Calculations on the reaction CH3CH2OH* → CH3CH2O* + H* on Mo(110) with 1.1 toluene per nm² preadsorbed (1.75 nm² cell) with harmonic transition-state theory on RPBE//rev-vdW-DF2 yield a log10 of the forward rate constant in s⁻¹ (200 °C) of 10.9, a log10 of the forward rate constant in s⁻¹ (300 °C) of 11.3, a log10 of the forward rate constant in s⁻¹ (400 °C) of 11.5 and a log10 of the backward rate constant in s⁻¹ (300 °C, per site at unit coverages) of -0.7.

Calculations on the reaction CH2CH(CH)O* → CHCH(CH)O* + H* on Ir(100) with harmonic transition-state theory on RPBE//rev-vdW-DF2 yield a log10 of the forward rate constant in s⁻¹ (200 °C) of 7.8, a log10 of the forward rate constant in s⁻¹ (300 °C) of 8.8, a log10 of the forward rate constant in s⁻¹ (400 °C) of 9.5 and a log10 of the backward rate constant in s⁻¹ (300 °C, per site at unit coverages) of 6.6.

Calculations on the reaction CH3NCH* + O* → CH3NC* + OH* on Ni(111) with harmonic transition-state theory on optB88-vdW//rev-vdW-DF2 (remark: the same calculation in rev-vdW-DF2 missed its lab check on barriers) yield a log10 of the forward rate constant in s⁻¹ (200 °C, per site at unit coverages) of 0.9, a log10 of the forward rate constant in s⁻¹ (300 °C, per site at unit coverages) of 3.3, a log10 of the forward rate constant in s⁻¹ (400 °C, per site at unit coverages) of 4.9 and a log10 of the backward rate constant in s⁻¹ (300 °C, per site at unit coverages) of 1.0.

With harmonic transition-state theory on rev-vdW-DF2, we obtain for the reaction Ta(HCl)NCl3* → TaNCl3* + HCl* on N-terminated ε-TaN(10-11) (remark: this method missed its lab check on barriers; a reactant or product has no intact minimum) a log10 of the forward rate constant in s⁻¹ (200 °C) of 11.6, a log10 of the forward rate constant in s⁻¹ (300 °C) of 11.9 and a log10 of the forward rate constant in s⁻¹ (400 °C) of 12.2.